| compound | case | method | remark | lower limit of the base-10 logarithm of the rate of uptake on Si$_{3}$N$_{4}$ relative to that on SiO$_{2}$ at 150 °C | lower limit of the base-10 logarithm of the rate of uptake on Si$_{3}$N$_{4}$ relative to that on SiO$_{2}$ at 250 °C | lower limit of the base-10 logarithm of the rate of uptake on Si$_{3}$N$_{4}$ relative to that on SiO$_{2}$ at 350 °C | upper limit of lg(R_Si$_{3}$N$_{4}$/R_SiO$_{2}$) at T = 150 °C | upper limit of lg(R_Si$_{3}$N$_{4}$/R_SiO$_{2}$) at T = 250 °C | upper limit of lg(R_Si$_{3}$N$_{4}$/R_SiO$_{2}$) at T = 350 °C |
|---|---|---|---|---|---|---|---|---|---|
| amorphous Si3N4 with 4.3 NH2 and 4.3 NH per nm² versus amorphous SiO2 with 4.1 OH per nm² | initial uptake of tricarbonyl(trimethylenemethane)ruthenium after the inhibitor butanal (100 Pa; a layer with a one-molecule gap in each cell wherever it stays), precursor at 10 Pa | transition-state theory on rev-vdW-DF2//r2SCAN+rVV10 (no better than guessing on published processes) | this method missed its lab check on sticking probabilities; first steps on ideal surfaces, not a film's selectivity; one patch of a glass that a learned potential made; the limits are for a further step that takes 1 s or no time; the reference surface relaxed to a lower form; the slab has a lower form; this approach missed its lab check on selectivity | -6.4 | -6.5 | -5.2 | -1.2 | 1.4 | 3.4 |